CsMgH2F in P4/mmm / PET-MAD-S 1.6+D3(BJ) (machine-learned potential) / lowest zone-center optical phonon frequency (negative if imaginary): 166.2 1/cm
Rh2O3(II)-type indium oxide, (010) in-plane biaxial strain of +3% / DFT (PBEsol) / lowest zone-center optical phonon frequency (negative if imaginary): 88.23 1/cm
Ca2In4SO7 in R3m / DFT (r2SCAN) / lowest zone-center optical phonon frequency (negative if imaginary): 83.85 1/cm / relative permittivity ε_r (electronic contribution, averaged over directions): 4.115 / orientationally averaged refractive index in the long-wavelength limit: 2.029
LaAlTe2 in Pm, -1.2% uniaxial strain along [001] / hybrid DFT (HSE06) / lowest zone-center optical phonon frequency (negative if imaginary): 76.56 1/cm
MgScNO in P4/mmm / DFT (PBEsol) / lowest zone-center optical phonon frequency (negative if imaginary): 247.3 1/cm / direction-averaged lattice contribution to the thermal conductivity at 300 K: 25.77 W/m-K / lattice thermal conductivity perpendicular to the c axis at 300 K: 26.32 W/m-K / c-axis phonon thermal conductivity κ_ph at T = 300 K: 24.68 W/m-K / average lattice thermal conductivity of the isotopically pure crystal at 300 K: 26.47 W/m-K
PdPt2Bi2 in R-3m, (0001) in-plane biaxial strain of -2% / DFT (PBEsol) / lowest zone-center optical phonon frequency (negative if imaginary): 84.62 1/cm
TaRu2In in Fm-3m / MACE-MPA-0 (machine-learned potential) / lowest zone-center optical phonon frequency (negative if imaginary): 145.1 1/cm
CuAu2NiIn in P3m1, on the lattice of CuAu2AgIn / SevenNet-0 (machine-learned potential) / lowest zone-center optical phonon frequency (negative if imaginary): 25.50 1/cm